Compound	Space group	Case	Theory	Magnetic moment per atom [μB per atom]
Li2InMnSe4	P2/m	-	PBEsol	0.49
Eu2PBr	R-3m	+2% uniaxial strain along [11-20]	PBEsol	3.47
MnPdNi4	F-43m	↑↑↓↓ spin order	LDA	0.00
Ca2RhZnO6	C2/m	-	LDA	0.15